Calculated properties

| Compound | System | Method | Remark | Electromechanical coupling kt² [%] |
|---|---|---|---|---|
| Mg-Zr co-doped wurtzite AlN with 8.33% Mg and 8.33% Zr on the cation sites | film orientation (0001), +2% biaxial strain, Al40Mg4Zr4N48 simulation cell, one quasi-random structure | PBEsol | the same calculation in r2SCAN+rVV10 missed its lab check | 21.1 |
| B-doped wurtzite GaN with B on 4.17% of cation sites | film orientation (0001), +1% biaxial strain, Ga46B2N48 simulation cell, one quasi-random structure | r²SCAN | not checked against measurements | 1.7 |
| wurtzite polymorph of AlN | (0001) film, biaxial in-plane strain of -3% | PBEsol | the same calculation in r2SCAN+rVV10 missed its lab check | 3.1 |
| Y-doped wurtzite Al0.67Sc0.33N with Y on 16.7% of cation sites | film orientation (0001), +3% biaxial strain, Al24Sc16Y8N48 simulation cell, one quasi-random structure | r2SCAN+rVV10 | this method missed its lab check | 38.6 |
| Ca-Ta co-doped wurtzite GaN with 16.7% Ca and 8.33% Ta on the cation sites | zero stress, one Ga36Ca8Ta4N48 special quasirandom structure (SQS) | LDA | not checked against measurements | 4.5 |
| wurtzite GaN with Lu on 16.7% of the cation sites | (0001) film at +2% biaxial strain, one quasi-random Ga40Lu8N48 cell | r²SCAN | not checked against measurements | 8.5 |
| Sr-Si co-doped wurtzite AlN with 4.17% Sr and 4.17% Si on the cation sites | zero stress, one Al44Sr2Si2N48 special quasirandom structure (SQS) | PBEsol | the same calculation in r2SCAN+rVV10 missed its lab check | 7.0 |
| Mg-Si co-doped wurtzite AlN with 8.33% Mg and 8.33% Si on the cation sites | zero stress, one Al40Mg4Si4N48 special quasirandom structure (SQS) | HSE06 | the same calculation in r2SCAN+rVV10 missed its lab check | 7.1 |
| Y-doped wurtzite Al0.67Sc0.33N with Y on 12.5% of cation sites | zero stress, one Al26Sc16Y6N48 special quasirandom structure (SQS) | LDA | the same calculation in r2SCAN+rVV10 missed its lab check | 29.9 |
| wurtzite AlN with Zr on 6.25% of the cation sites and compensating vacancies on 2.08% of the cation sites | (0001) film at -1% biaxial strain, one quasi-random Al44Zr3N48 cell | LDA | the same calculation in r2SCAN+rVV10 missed its lab check | 11.4 |
| Gd-doped wurtzite GaN with Gd on 8.33% of cation sites | film orientation (0001), +3% biaxial strain, Ga44Gd4N48 simulation cell, one quasi-random structure | r²SCAN | not checked against measurements | 5.8 |
| wurtzite AlN with B on 16.7% of the cation sites, with the dopants confined to every second basal plane | stress-free, Al40B8N48 cell | LDA | the same calculation in r2SCAN+rVV10 missed its lab check | 7.6 |
| Mg-doped wurtzite ZnO with Mg on 41.7% of cation sites | zero stress, one Zn28Mg20O48 special quasirandom structure (SQS) | PBEsol | not checked against measurements | 12.7 |
| wurtzite AlN with Sc on 25% of the cation sites | (0001) film at -3% biaxial strain, one quasi-random Al36Sc12N48 cell | r²SCAN | the same calculation in r2SCAN+rVV10 missed its lab check | 5.3 |
| wurtzite AlN with Ca on 16.7% of the cation sites and Zr on 16.7% of the cation sites | stress-free, one quasi-random Al32Ca8Zr8N48 cell | r2SCAN+rVV10 | this method missed its lab check | 11.0 |
| La-doped wurtzite AlN with La on 8.33% of cation sites | film orientation (0001), +1% biaxial strain, Al44La4N48 simulation cell, one quasi-random structure | r2SCAN+rVV10 | this method missed its lab check | 8.2 |
| wz-AlN:La (16.7 at.% of cations) with La in unbroken [0001] columns | relaxed lattice, Al40La8N48 simulation cell | LDA | the same calculation in r2SCAN+rVV10 missed its lab check | 2.7 |
| wurtzite AlN with Be on 4.17% of the cation sites and Ge on 4.17% of the cation sites | stress-free, one quasi-random Al44Be2Ge2N48 cell | LDA | the same calculation in r2SCAN+rVV10 missed its lab check | 7.3 |
| wurtzite AlN with Mg on 25% of the cation sites and Ta on 12.5% of the cation sites | (0001) film at +3% biaxial strain, one quasi-random Al30Mg12Ta6N48 cell | LDA | the same calculation in r2SCAN+rVV10 missed its lab check; functionals disagree widely | 58.1 |
| Mg-Zr co-doped wurtzite GaN with 16.7% Mg and 16.7% Zr on the cation sites | film orientation (0001), 0% biaxial strain, Ga32Mg8Zr8N48 simulation cell, one quasi-random structure | r2SCAN+rVV10 | not checked against measurements | 10.3 |
| wurtzite polymorph of ZnO | no applied stress or strain | r2SCAN+rVV10 | not checked against measurements | 8.6 |
| Zn-Nb co-doped wurtzite GaN with 33.3% Zn and 16.7% Nb on the cation sites | zero stress, one Ga24Zn16Nb8N48 special quasirandom structure (SQS) | PBEsol | not checked against measurements | 5.8 |
| Ca-doped wurtzite ZnO with Ca on 25% of cation sites | film orientation (0001), -3% biaxial strain, Zn36Ca12O48 simulation cell, one quasi-random structure | r2SCAN+rVV10 | not checked against measurements | 9.7 |
| Zn-Zr co-doped wurtzite AlN with 16.7% Zn and 16.7% Zr on the cation sites | film orientation (0001), +2% biaxial strain, Al32Zn8Zr8N48 simulation cell, one quasi-random structure | PBEsol | the same calculation in r2SCAN+rVV10 missed its lab check | 21.8 |